Simulation summary

DD-r2SCAN gives an O vacancy defect in beta-Ga2O3 (O site in a shell of 3 Ga, mean radius 1.91 Å, charge states +2 and +1 with net moments of 0 μB and 1 μB respectively, the +2 state being metastable) (remark: one charge is never the lowest (negative U); one vibration describes it poorly; the host also self-traps holes; such values missed their lab check) an emission width at 0 K (hole capture at charge +1) of 0.50 eV.

DFT (r2SCAN) gives a Ta-for-Si substitution in beta-Si3N4 (space group P6_3/m) (total magnetic moment 0 μB for q = +1 and 1 μB for q = 0) (remark: such values missed their lab check) an emission width at 0 K (electron capture at charge +1) of 0.49 eV and an emission width at 0 K (hole capture at charge 0) of 0.51 eV.

DD-r2SCAN gives a Li-for-Hf substitution in m-HfO2 (total magnetic moment 1 μB for q = 0 and 0 μB for q = -1) (remark: such values missed their lab check) an emission width at 0 K (electron capture at charge 0) of 0.59 eV.

hybrid DFT (HSE06) gives a vacancy of O in hexagonal La2O3 (space group P-3m1) (on the O site with 6 La neighbours at a mean 2.73 Å, net spin 0 μB at charge 0 and 1 μB at charge -1) (remark: one charge is never the lowest (negative U); the host also self-traps holes; such values missed their lab check) an emission width at 0 K (hole capture at charge -1) of 0.47 eV.